Calculated properties

* gas-phase dissociative ionization e⁻ + ZrCl4(NHMe2) → ZrCl4⁺ + HNMe2 + 2 e⁻: r²SCAN-D4//ωB97X-D3(BJ) (remark: not checked against measurements) thermochemical threshold at 0 K 12.11 eV